Calculated properties

1. Pt2Co3Si5 (#12): MACE-MPA-0 (machine-learned potential) formation energy -0.33 eV per atom
2. Tl2TaSCl5 (I4mm): HSE06 formation energy -1.24 eV per atom